{"compound": "Co2ZnSn4", "space_group": "R-3m", "method": "DFT-PBEsol", "calculated energy band gap [eV]": 0.00}